Simulation summary

We ran optB86b-vdW on KTa₃Te₆ (space group C2/m, No. 12) and found that its theoretical band gap Eg is 0.00 eV.
We ran HSE06 on Rb2Sn2O3 (space group R-3m) and found that its theoretical band gap Eg is 1.65 eV.
We ran r2SCAN on HfSi₁₇N₂₄ (space group Pm, No. 6) and found that its theoretical band gap Eg is 4.22 eV.
When Rb2TlSbO3 (space group P213) is calculated with r2SCAN, the theoretical band gap Eg is 2.27 eV.